DFT results

mullite-type Bi₂Ga₄O₉
functional: r2SCAN
cohesive energy: 4.61 eV per atom

Rb₂Zn₃(SeO₃)₄ [P2₁/c], at the r²SCAN equilibrium geometry
functional: B3LYP
computed band gap: 5.98 eV

orthorhombic yttrium trifluoride
functional: r2SCAN
formation energy: -4.49 eV/atom
expt.: formation enthalpy -1718.8 kJ/mol (298 K)

CdCl2-type NiCl2 [R-3m]
functional: HSEsol
static dielectric constant: 4.8